| formula | space group | system | method | remark | result |
|---|---|---|---|---|---|
| MgYCu2 | P63/mmc, no. 194 | - | PET-OMat-S (machine-learned potential) | - | bulk modulus K 67 GPa |
| SrCaAg2Cu2Si4 | C222, no. 21 | - | DFT-HSE06 | - | computed E_g 0.00 eV |
| CdTiSeO6 | P312, no. 149 | - | B3LYP | - | computed min. direct gap 3.788 eV; Voigt–Reuss–Hill shear modulus 49.45 GPa; VRH Young's modulus 131.2 GPa; C11 276.4 GPa; C12 143.0 GPa; C13 62.32 GPa |
| RbKZn2Bi2 | P-3m1, no. 164 | - | DFT (LDA) | - | volume 32.3 Å^3/atom |
| MgZn3S2Te2 | C2, no. 5 | uniaxial strain ∥ [100]: -0.8% | PET-OMat-S (machine-learned potential) | without LO-TO splitting | highest Γ-point phonon frequency 334 cm⁻¹ |
| W2Mo2SeS7 | P1, no. 1 | - | HLE17 | - | hole eff. mass (directional harmonic avg.) 0.864 m₀ |
| Ba2Bi2O2S3 | C2/m, no. 12 | -1.5% equibiaxial strain in (100) | DFT-PBEsol | - | volume 23.5 Å^3/atom |
| C3FN | P21/m, no. 11 | - | HSE06+D3 | - | density ρ 1.403 g/cm³; nearest-neighbor distance averaged over all atoms 1.194 Å; lattice constant a 4.386 Å; cell length b 5.961 Å; unit-cell edge length c 6.277 Å; lattice parameter β (conventional cell) 95.27 deg |
| HfTiPd2W2 | Imm2, no. 44 | - | DFT-PBEsol | - | electronic DOS in a window of about ±0.2 eV centered on the Fermi energy 1.041 states/eV per atom |
| TaIrRhAl | R3m, no. 160 | - | PBEsol+DMFT | - | largest screened d-shell local moment in the paramagnetic phase 0.088 Bohr magnetons; max. instantaneous d moment 1.121 Bohr magnetons; m*/m_band 1.053 |
| YTlSSe | P-6m2, no. 187 | uniaxial strain ∥ [0001]: -1.2% | DFT-PBEsol | - | computed min. direct gap 2.118 eV |
| BaSrGa2Ge2 | P4mm, no. 99 | - | r2SCAN+SOC | - | electronic DOS in a window of about ±0.2 eV centered on the Fermi energy 0.313 states/eV per atom |
| ScZr2N2 | Immm, no. 71 | - | rSCAN | - | computed E_g 0.00 eV |
| CaY2SnN | P4/mmm, no. 123 | - | DFT-HSE06 | - | electronic DOS in a window of about ±0.2 eV centered on the Fermi energy 0.342 states/eV per atom |
| BaLa2Pt | R3m | on the lattice of BaLa2Co | DFT-r2SCAN | - | lowest q = 0 optical phonon frequency ν_opt (minus sign if imaginary) 25.50 cm⁻¹ |
| Zr2VB4 | Immm, no. 71 | constrained to the Ta2VB4 lattice | DFT (LDA) | - | electronic DOS in a window of about ±0.2 eV centered on the Fermi energy 0.378 states/eV per atom |